When PbCl2 (Pnma) is measured, the band gap is 4.88 eV (orthorhombic, 298 K). Calculations on cotunnite (PbCl2) (space group Pnma) with rSCAN (remark: doubtful: the k-points may have missed a band edge, or a crossing of bands) yield a calculated Eg of 4.30 eV.
Calculations on monoclinic CoV₂Se₄ (space group C2/m) (+2% uniaxial strain along [100]) with DFT (PBEsol) yield a calculated Eg of 0.00 eV.
Calculations on tetragonal LuNi₂Ga₂C (space group I4/mmm) with DFT (PBE) yield a calculated Eg of 0.00 eV.
With PBE0@PBE, we obtain for hexagonal YNbN₂S (space group P-6m2) (+1% uniaxial strain along [0001], other dimensions held) a calculated Eg of 1.76 eV.
Calculations on hexagonal IrPb (space group P6/mmm) with MS2 yield a calculated Eg of 0.00 eV.
With SCAN, we obtain for trigonal In₅GaP₆ (space group P3m1) (+1.5% uniaxial strain along [0001], other dimensions held) a calculated Eg of 0.76 eV.
Calculations on orthorhombic GeSc₂Se₂Te₂ (space group Imm2) (-1% uniaxial strain along [001]) with DFT (PBE) yield a calculated Eg of 0.19 eV.
With HSE06@PBE, we obtain for chernovite (yttrium arsenate) a calculated Eg of 6.01 eV.
With PBE0, we obtain for berthierite (FeSb₂S₄) (-2.4% uniaxial strain along [100]) (remark: doubtful) a calculated Eg of 2.16 eV.
With GW (G0W0 from PBEsol), we obtain for rhombohedral YAlN₂ (space group R-3m) a calculated Eg of 1.55 eV.
Experimentally, SiC (F-43m) has a band gap of 2.42 eV (zincblende, 300 K, indirect). With PBEsol+D3, we obtain for 3C-SiC (space group F-43m) a calculated Eg of 1.26 eV.
Calculations on trigonal In₂GaN₃ (space group P3m1) (+1.5% shear strain between [1-100] and [0001]) with PBE0@PBE yield a calculated Eg of 1.73 eV.
Calculations on a two-dimensional structure of GeSb₂Se₂Te₂ with LAK (remark: doubtful: the k-points may have missed a band edge, or a crossing of bands) yield a calculated Eg of 0.85 eV.
With BLYP, we obtain for rhombohedral ScAl₃O₆ (space group R3) a calculated Eg of 5.01 eV.
Calculations on delafossite LuAgO₂ with DFT (r2SCAN) yield a calculated Eg of 2.49 eV.
Calculations on a two-dimensional structure of LaOBiS₂ with PW91 yield a calculated Eg of 0.92 eV.